Calculated properties

| crystal | space group | system | functional | remark | substitution energy E$_{sub}$ [eV] |
|---|---|---|---|---|---|
| Sn$_3$SeTe$_2$ | P$\bar{3}$m1, trigonal | Se-site Sb (Sb$_{\mathrm{Se}}$), 1/4 substitution | r²SCAN+rVV10 | doubtful: it includes the strain energy of another functional's geometry | 0.90 |
| paramontroseite vanadium dioxide | - | O-site H (H$_{\mathrm{O}}$) (site 1 of 2), 1/16 substitution | r²SCAN | - | 3.69 |